Simulation summary

IrRhGe4 in C2/c by DFT-r2SCAN -> elastic constant (C11) 176 GPa, elastic constant (C12) 130 GPa, elastic constant (C13) 136 GPa, elastic constant (C22) 176 GPa, elastic constant (C23) 134 GPa, elastic constant (C33) 172 GPa